Na5Ce2F12 in C2/m by HSE06 -> largest unsigned sphere-projected magnetic moment among cerium sites 0.47 μB
Mg2ScMoO6 in P1 by HSE06 -> largest unsigned sphere-projected magnetic moment among molybdenum sites 0.48 μB
Mg3FeO4 in P2_1/m by HSE06 -> largest unsigned sphere-projected magnetic moment among iron sites 3.42 μB, largest unsigned sphere-projected magnetic moment among oxygen sites 0.12 μB
Mn3O4 in Pbcm by HSE06 -> largest unsigned sphere-projected magnetic moment among manganese sites 4.23 μB; vs measured: Mn3O4 (hausmannite, I41/amd): ordered moment = 3.05 μB (for Mn, 29 K, octahedral B site)
MgCrBO4 in Pnma by HSE06 -> largest unsigned sphere-projected magnetic moment among chromium sites 2.44 μB
Ag2ZnF6 in P21/c by HSE06 -> largest unsigned sphere-projected magnetic moment among silver sites 0.61 μB, largest unsigned sphere-projected magnetic moment among fluorine sites 0.10 μB
Fr2CdZn3F12 in R-3m by HSE06 -> largest unsigned sphere-projected magnetic moment among zinc sites 0.18 μB, largest unsigned sphere-projected magnetic moment among fluorine sites 0.13 μB
MnTcCl6 in C2 by HSE06 -> largest unsigned sphere-projected magnetic moment among manganese sites 4.46 μB, largest unsigned sphere-projected magnetic moment among technetium sites 2.12 μB
AgRu3O12 in R3c by HSE06 -> largest unsigned sphere-projected magnetic moment among ruthenium sites 0.15 μB
BaCu(SeO3)2 in Pmn21 by HSE06 -> largest unsigned sphere-projected magnetic moment among copper sites 0.76 μB, largest unsigned sphere-projected magnetic moment among oxygen sites 0.10 μB
BaRh2O6 in P-31m by HSE06 -> largest unsigned sphere-projected magnetic moment among rhodium sites 0.83 μB
Mn2O(BO3) in P2_1/c by HSE06 -> largest unsigned sphere-projected magnetic moment among manganese sites 4.18 μB
LaCe3Ac2N6 in C2/m by HSE06 -> largest unsigned sphere-projected magnetic moment among cerium sites 0.85 μB
CuCdF6 in R-3 by HSE06 -> largest unsigned sphere-projected magnetic moment among copper sites 0.62 μB, largest unsigned sphere-projected magnetic moment among fluorine sites 0.17 μB
C10H13CuN3O7 in P-1 by HSE06 -> largest unsigned sphere-projected magnetic moment among copper sites 0.75 μB
RbAgBiCl6 in C2 by HSE06 -> largest unsigned sphere-projected magnetic moment among silver sites 0.43 μB, largest unsigned sphere-projected magnetic moment among chlorine sites 0.13 μB